At the r²SCAN level, the (11-21) surface of hexagonal tricobalt nitride shows a γ_surf of 1.7 J m⁻².
According to r²SCAN, the (210) surface of magnesium manganese sulfide (Mg3MnS4) (P-43m) has a γ_surf of 0.9 J m⁻².
According to r²SCAN, the (023) surface of Hf-Co compound Hf5Co (Cmcm) (no spin) has a γ_surf of 2.0 J m⁻².
According to r²SCAN, the (111) surface of SrCo2GeN (Cmcm) has a γ_surf of 1.3 J m⁻².